Task: estimate the RPBE result for Cl interface diffusion at the Mo(110) ∥ TaN(0001) CSL interface (WC-type TaN, Ta termination) (commensurate 15:14 interface supercell, rotated 0.4°, TaN strained 1.4%/-0.7%) (remark: the same calculation in r2SCAN missed its lab check; an idealized interface).
Answer: excess energy of Cl on a substitutional site over the most favorable Cl configuration there 0.00 eV and ΔE$_{int}$ for Cl (interstitial or interstitialcy, relative to the most stable Cl state there) 0.77 eV

Q: What does optB86b-vdW give for a 6-layer stack of BN in Ab Ca Ab Bc Ca Ab stacking (stacking sequence read from the bottom up, capital letters denote anions) (remark: not checked against measurements)?
A: The interplanar spacing across the van der Waals gap between layers 1 and 2 from the bottom is 3.255 Å, the interplanar spacing across the van der Waals gap between layers 2 and 3 from the bottom is 3.247 Å, the interplanar spacing across the van der Waals gap between layers 3 and 4 from the bottom is 3.249 Å, the interplanar spacing across the van der Waals gap between layers 4 and 5 from the bottom is 3.250 Å and the interplanar spacing across the van der Waals gap between layers 5 and 6 from the bottom is 3.258 Å.